Calculated properties

triclinic Bi2Te3SeCl8 (space group P1) by HSE06+D3 -> Se–neighbour distance averaged over the 2 closest atoms 2.485 angstrom
tetragonal LaNiRuGe2 (space group I-4m2), (100) surface, 12.2 Å thin film by GGA-PBEsol -> surface energy 1.6 J m⁻²
orthorhombic Au5Ag3In6Sn2 (space group Pmm2), neutral Au-on-In antisite (site 4 of 4), 32 atoms/cell by r²SCAN -> mean radial displacement of the defect's first coordination shell (positive outward) -0.060 angstrom, largest host-atom relaxation distance 0.348 angstrom
monoclinic TiTa2Te4 (space group C2/m), (110) surface, 6.9 Å thin film by GGA-PBEsol -> surface energy 0.8 J m⁻²
tetragonal Fe4Co4Ni5 (space group I4/m), neutral Ni monovacancy (next to 4 Fe and 8 Ni), 26-atom cell, μ_i = μ_i(pure element) by r²SCAN -> defect formation energy 1.9 eV
monoclinic Zn6S3SeTe2 (space group Cm), neutral Zn monovacancy (site 6 of 6), 24 atoms/cell by r²SCAN -> mean radial displacement of the defect's first coordination shell (positive outward) -0.119 angstrom, largest host-atom relaxation distance 0.280 angstrom
orthorhombic In3AlSb4 (space group Amm2) by LAK (remark: doubtful: it includes the strain energy of another functional's geometry) -> ΔE_f -0.3 eV atom⁻¹
hexagonal TiMnGaC (space group P6_3mc) by HSE (remark: doubtful) -> maximum local spin moment 2.673 Bohr magnetons
cubic MnNi3S4 (space group P-43m), Mn-site Ag, on 1 of 4 sublattice sites by r²SCAN+rVV10 (remark: doubtful) -> average DOS within approximately ±0.4 eV of the Fermi level 0.728 states/eV per atom, spin polarisation of the electronic states near the Fermi level 21.74 %, total spin moment per cell 1.035 Bohr magnetons, maximum local spin moment 1.776 Bohr magnetons
Mg4Ta3MnN8 (space group R-3m) by r²SCAN+rVV10 -> average DOS within approximately ±0.4 eV of the Fermi level 0.254 states/eV per atom, spin polarisation of the electronic states near the Fermi level 31.53 %, maximum local spin moment 3.964 Bohr magnetons
tetragonal ScHf2Ir9 (space group P4/mmm) by r²SCAN -> average DOS within approximately ±0.4 eV of the Fermi level 0.812 states/eV per atom
tetragonal IrPdZnSn (space group I-4m2), neutral Sn monovacancy, 32-atom cell, μ_i = μ_i(pure element) by SOGGA11 -> defect formation energy 1.6 eV
monoclinic Hf3Pt2Se10 (space group C2/m), nanosheet, 1L by vdW-DF-C09 -> m_h* (harmonic average over directions) 0.428 m₀
Na4CdAs2 (space group R-3m), neutral Na vacancy (9-fold site), 28-atom cell by HSE (remark: doubtful: differences from other cells or methods may come from unequal k-meshes, smearings or other settings) -> calculated maximum gap around the Fermi energy 0.753 eV, total spin moment per cell 1 Bohr magnetons, maximum local spin moment 0.131 Bohr magnetons
tetragonal Ca5Zn4Ga (space group P4/mmm), (101) surface, 10.6 Å thin film by GGA-PBEsol -> average DOS within approximately ±0.2 eV of the Fermi level 0.601 states/eV per atom
trigonal PdTl2F6 (space group P-3m1) by r²SCAN -> average volume per atom 16 A^3/atom
triclinic HfSnS3Se (space group P-1), S-site As (site 1 of 3), on 1 of 12 sublattice sites by MACE-MPA-0+D3(BJ) (machine-learned potential) -> energy of substitution 1.6 eV
FeBiO4 (space group Cmmm) by PBEsol+DMFT -> maximum long-time d-shell magnetic moment in the paramagnetic phase 4.659 Bohr magnetons, maximum equal-time d-shell moment 4.694 Bohr magnetons
orthorhombic Mn3Ga2Al (space group Cmmm), (100) surface, 7.6 Å thin film by HISS (remark: doubtful) -> average DOS within approximately ±0.2 eV of the Fermi level 0.276 states/eV per atom, spin polarisation of the electronic states near the Fermi level -11.69 %
tetragonal La2MoO6 (space group I4_1/acd), Mo-site Ni, on 1 of 4 sublattice sites by r²SCAN -> a 5.822 angstrom, c 31.60 angstrom, avg. dopant–NN distance (4 neighbors) 1.689 angstrom, relative change in mean atomic volume -0.852 %
MoP2 (space group Cmc21) by revTPSS -> average DOS within approximately ±0.4 eV of the Fermi level 0.179 states/eV per atom
anatase (TiO2), (101) surface, 14.0 Å thin film by r²SCAN -> electron affinity 5.0 eV [experimental value: TiO2 (anatase, I41/amd): electron affinity = 3.9 eV]
tetragonal MnFe2CoNi8 (space group P4/mmm), neutral Fe monovacancy, 48-atom cell, μ_i = μ_i(pure element) by SevenNet-l3i5 (machine-learned potential) -> defect formation energy 1.2 eV
tetragonal Rb2KNbO4 (space group I-42m), neutral H interstitial defect, 32 atoms/cell by GGA-PBEsol -> calculated maximum gap around the Fermi energy 3.016 eV, calculated energy separation between the highest filled and lowest empty states 0.000 eV